When Ti on Al's site in GaAlSb2 [P-4m2] (an ordered alloy) is calculated with DD-RSH-CAM (remark: spin-orbit coupling matters here, and is left out; less sure for a partly filled d or f shell; this method missed its lab check), the transition level above valence band (0/-1) is 0.62 eV and the transition level below conduction band (0/-1) is 0.54 eV.

We ran TASK on N substituting for O near the SiO2/Al0.25Ga0.75N interfaces on both polar faces (2.5 Å into the amorphous SiO2 from interface 2, the N face, (000-1), of Al0.25Ga0.75N against SiO2, at a site bonded to 2 Si) (remark: one site in one model; the same calculation in HSE06 missed its lab check) and found that its effective correlation energy U (charge 0) is 1.39 eV.

We ran ωB97X-D3(BJ) on the association complex formed by PtH(CH3)(CO)2 and BH3 in the gas phase before they exchange ligands to yield PtH2(CO)2 and BH2CH3 (singlet) and found that its Pt-C distance (bond that the reaction breaks) is 2.08 Å, its Pt-C Mayer bond order (bond that the reaction breaks) is 0.91, its B-H distance (bond that the reaction breaks) is 1.29 Å, its B-H Mayer bond order (bond that the reaction breaks) is 0.64, its Pt-H distance (bond that the reaction forms) is 1.89 Å and its Pt-H Mayer bond order (bond that the reaction forms) is 0.29.

We ran r2SCAN ΔSCF on HSE06 geometries on an N atom (bonded to 3 Si at 1.72 to 1.76 Å; 2.7 Å from the defect's centre; 0.3 Å into the amorphous SiO2 from the interface) at a regular Si-Si bond with added NH (charge 0; 0.8 Å into the Si from the interface) in a stack of nitrided SiO2 on (001) silicon (remark: atoms' shifts narrowly missed their lab check; one small model of the interface) and found that its core-level N 1s binding-energy shift (relative to the same atom without the defect) is -0.11 eV.

When the reaction Ru(tmm)(CO)3* → Ru(tmm)(CO)2* + CO* on Al-terminated RuAl(100) precovered with 6.2 CH3 per nm² (1.61 nm² cell, tmm: trimethylenemethane) is calculated with r2SCAN+rVV10//rev-vdW-DF2 (remark: the same calculation in rev-vdW-DF2 missed its lab check on clean surfaces' barriers; DFT didn't follow the whole path), the activation barrier from the adsorbed reactant is 1.38 eV, the energy of the transition state relative to the gas-phase reactant is 0.56 eV and the energy of the transition state less that on the clean surface, both relative to the gas is 1.64 eV.

When gaseous GeEtCl3 (name: trichloro(ethyl)germane) is calculated with G0W0@ωB97X-D3(BJ)//ωB97X-D3(BJ) (remark: not checked against measurements), the binding energy of occupied level 12 (counted from the highest, with levels of like energy grouped) is 21.4 eV, the binding energy of occupied level 13 (counted from the highest, with levels of like energy grouped) is 25.0 eV, the binding energy of occupied level 14 (counted from the highest, with levels of like energy grouped) is 25.0 eV and the binding energy of occupied level 15 (counted from the highest, with levels of like energy grouped) is 26.3 eV.

When the recoil ejection of F from the surface of rearranged form of fluorinated wurtzite ZnO(10-10), with F (kick along the outward normal to the F atom, which has 2 F-Zn bonds to the surface and is outermost, 1.34 nm² cell at 0 K) is calculated with r2SCAN molecular dynamics (remark: not checked against measurements; from the kinematics of one elastic head-on hit from behind, so not a sputtering threshold), the minimum He ion energy to give the threshold recoil is 9.96 eV, the minimum Ne ion energy to give the threshold recoil is 5.73 eV, the minimum Ar ion energy to give the threshold recoil is 6.56 eV, the minimum Kr ion energy to give the threshold recoil is 9.50 eV, the minimum Xe ion energy to give the threshold recoil is 13.0 eV and the minimum electron energy to give the threshold recoil is 47.4 keV.

When indium vacancies in bixbyite In2O3 [Ia-3, #206] (S6-symmetric In site, charge -3) is calculated with HSE06 (partly with r2SCAN force constants) + T-matrix (remark: not checked against measurements; the defect's scattering is probably a little low; a charged defect's resonance can depend on the cell's size; a lower structure may have been missed; this charge state may not be the stable one), the lowest resonant phonon-scattering frequency (sharp or broad, from the scattering phase shifts) is 4.0 THz.

When the reaction HCHO* → HCO* + H* on Ru(0001) precovered with 1.3 cod per nm² (1.59 nm² cell, cod: 1,5-cyclooctadiene) is calculated with optB88-vdW//rev-vdW-DF2 (remark: the same calculation in rev-vdW-DF2 missed its lab check on clean surfaces' barriers; the clean surface's cell may differ in width), the energy of the transition state less that on the clean surface, both relative to the gas is 0.11 eV.

We ran r2SCAN+rVV10 on tetragonal (P42/nmc) Hf0.25Zr0.75O2 with Gd on 6.25% of the cation sites and compensating vacancies on 1.56% of the O sites (stress-free, one quasi-random Zr23Hf7Gd2O63 cell) and found that its effective coordination number of O is 3.4 and its mean bond length of O is 2.159 Å.

When a shorted capacitor of polar (Pca21) Hf0.5Zr0.5O2 (001) between Mo(110) electrodes (8 cation planes thick, ordered alloy, at +1% biaxial strain, bcc Mo strained to fit the film, abrupt single-domain model, polarization counted from cubic fluorite) is calculated with RPBE on r2SCAN+rVV10 geometries (remark: the same calculation in r2SCAN+rVV10 missed its lab check; includes any change in the interface's bonding), the change in the electron barrier on polarization switching (pointing away from the electrode minus toward it) is 0.17 eV.

We ran HSE06 on r2SCAN+rVV10 geometries on Ti-doped monoclinic Hf0.75Zr0.25O2 (P21/c) with 3.12% of cation sites substituted (stress-free, one quasi-random Hf23Zr8TiO64 cell) (remark: not checked against measurements) and found that its computed band gap (counting any defect levels) is 4.65 eV.

We ran PBEsol on HSE06 geometries on an O vacancy with added 2 F (charge 0; 0.7 Å into the orthorhombic Hf0.5Zr0.5O2 from the interface; nearest its centre are F at 0.9 Å, F at 1.4 Å and Zr at 1.8 Å) in a stack of orthorhombic Hf0.5Zr0.5O2(100) on amorphous SiO2 (remark: atoms' shifts narrowly missed their lab check; one small model of the interface; the alloy is an ordered stand-in) and found that its initial-state Zr 3d binding-energy shift caused by the defect (one atom 1.8 Å from the defect's centre) is 0.44 eV, its initial-state Hf 4f binding-energy shift caused by the defect (one atom 1.9 Å from the defect's centre) is 0.61 eV, its initial-state O 1s binding-energy shift caused by the defect (one atom 2.5 Å from the defect's centre, the lower in value of 2 sorts there) is 0.01 eV, its initial-state O 1s binding-energy shift caused by the defect (one atom 2.5 Å from the defect's centre, the higher in value of 2 sorts there) is 0.35 eV, its initial-state O 1s binding-energy shift caused by the defect (one atom 2.8 Å from the defect's centre) is 0.02 eV and its initial-state O 1s binding-energy shift caused by the defect (one atom 2.9 Å from the defect's centre, the lower in value of 2 sorts there) is -0.23 eV.

We ran r2SCAN on HSE06 geometries on the C(B)-Be(B) complex in h-BN (at the measured lattice, charge -1, spin 1/2, about Cs symmetry, nucleus: N with 1 C at 1.42 Å and 2 B at 1.44 to 1.48 Å, 1.42 Å from the atom with the most spin) and found that its quadrupole coupling eQVzz/h of ¹⁴N is 2.35 MHz and its net spin on the atom (in its Voronoi cell) is 0.009 electrons.

We ran LAK on r2SCAN geometries on an In atom (bonded to 5 O at 2.09 to 2.30 Å) in amorphous mixed oxide of indium, gallium and zinc in the atomic proportions 10:1:1 (defect-free, quenched sample 6) (remark: such values missed their lab check, which had only other elements; a learned potential made the glass) and found that its quadrupole coupling C_Q of ¹¹⁵In is -247 MHz.

When rock salt GaN with Ca on 25% of the cation sites and Sn on 25% of the cation sites (stress-free, one quasi-random Ga24Ca12Sn12N48 cell) is calculated with r2SCAN+rVV10, the effective coordination number of N is 4.4 and the mean bond length of N is 2.139 Å.

When the band of the Al-O stretch of O bonded to Al and two Hf (mixed with the skeletal bend at Hf bonded to C and six O; one mode per cell) at the reacting site after the step O-H* + AlMe3 → O-AlMe2* + CH4 on hydroxylated monoclinic HfO2(-111), with 2.3 terminal OH and 2.3 bridging OH per nm² (1.3 nm² cell) is calculated with rev-vdW-DF2 (remark: the product may have lower forms), the mean length of the stretching bonds is 1.788 Å.

When the reaction In(CH3)2* → InCH3* + CH3* (decomposition of an adsorbed fragment; the group's CH3 moves to a surface As atom that is bonded to its site, and its In atom bonds to a surface As atom that is two bonds from its site) at a threefold atom at the trench's edge and the dimer atom that it bears (Ga-CH3 and As-In(CH3)2) on otherwise clean GaAs(001)-β2(2×4) surface (2.55 nm² cell) is calculated with rev-vdW-DF2//r2SCAN+rVV10 (remark: r2SCAN+rVV10 missed its lab check on barriers; other bonds change too; the saddle covers only part of the step; the surface rearranged as it relaxed), the activation barrier is 1.96 eV.

When the P(Si)-F(O) complex in sinoite (Si2N2O) (charge +1, spin 1/2, about C1 symmetry, nucleus: N with 1 P at 1.64 Å and 2 Si at 1.76 to 1.77 Å, 1.64 Å from the atom with the most spin) is calculated with HSE, the isotropic ¹⁴N hyperfine coupling a is 15.4 MHz, the axial ¹⁴N hyperfine coupling b (A∥ = a + 2b) is 5.65 MHz, the quadrupole coupling eQVzz/h of ¹⁴N is -2.71 MHz, the field-gradient asymmetry η is 0.68, the net spin on the atom (in its Voronoi cell) is 0.099 electrons and the net s spin on the atom (in its PAW sphere) is 0.006 electrons.

When Ni at the Σ17(410)[001] STGB in fcc Cu (one solute atom per 0.79 nm²) is calculated with r²SCAN (remark: only its sign was checked against measurements), the Rice-Wang change in the work of separation per solute atom (negative if embrittling) (solute at its most stable site on either fracture surface) is -0.01 eV and the change in the work of separation per area (solute at its most stable site on either fracture surface) is 0.00 J/m².

We ran PBEsol on HSE06 geometries on an O vacancy with added F (charge +1; 2.1 Å into the amorphous Al2O3 from the interface; nearest its centre are F at 0.0 Å, Al at 1.8 Å and Al at 2.3 Å) in a stack of amorphous InGaZn4O7 with an amorphous Al2O3 overlayer (remark: atoms' shifts narrowly missed their lab check; one small model of the interface) and found that its initial-state O 1s binding-energy shift caused by the defect (one atom 2.6 Å from the defect's centre, the higher in value of 2 sorts there) is 0.40 eV, its initial-state O 1s binding-energy shift caused by the defect (mean over 2 atoms 2.7 Å from the defect's centre) is 0.46 eV, its initial-state O 1s binding-energy shift caused by the defect (mean over 2 atoms 2.8 Å from the defect's centre, the lower in value of 2 sorts there) is 0.25 eV, its initial-state O 1s binding-energy shift caused by the defect (one atom 2.8 Å from the defect's centre, the higher in value of 2 sorts there) is 0.34 eV, its initial-state Al 2p binding-energy shift caused by the defect (one atom 2.9 Å from the defect's centre) is 0.27 eV and its initial-state Al 2p binding-energy shift caused by the defect (one atom 3.0 Å from the defect's centre) is 0.20 eV.

We ran LAK on r2SCAN geometries on a Ga atom (bonded to 4 O at 1.83 to 1.89 Å) in amorphous mixed oxide of indium, gallium and zinc in the atomic proportions 4:1:1 (defect-free, quenched sample 5) (remark: such values missed their lab check; a learned potential made the glass; the sign means little, as η is near 1) and found that its quadrupole coupling C_Q of ⁷¹Ga is 7.5 MHz.

When the reaction (Cp)* → cyclo[CCHCHCHCH]* + H* on Si-terminated MnP-type RhSi(011) (axes b < a < c) precovered with 12.6 Si per nm² (1.58 nm² cell) is calculated with optB88-vdW//rev-vdW-DF2 (remark: not checked against measurements; the surface itself rearranges; the search may have missed a lower arrangement of the layer), the reaction energy (each species adsorbed separately) is -0.20 eV.

When the band of the symmetric La-O stretch of OH bonded to Hf and two La (one mode per cell) at the reacting site after the step O-H* + O-HfCl3* → (O)2HfCl2* + HCl (earlier: HfCl4 binds at O-H and loses Cl as HCl) on hydroxylated h-La2O3(0001) (10.0 OH nm⁻²) (1.2 nm² cell) is calculated with r2SCAN+rVV10 (remark: one of several forms of this termination; the product may have lower forms), the mean length of the stretching bonds is 2.489 Å and the Cartesian force constant between the bond's two atoms (along the bond) is 3.2 eV/Å².